Calculated properties

barium nickel oxide Ba3Ni2O6 (I4/mmm) by WC => mean density of states in a window of roughly ±0.4 eV centred on EF 0.715 states/eV per atom, spin polarization near EF -8.48 %, largest atomic spin magnetic moment 0.775 μB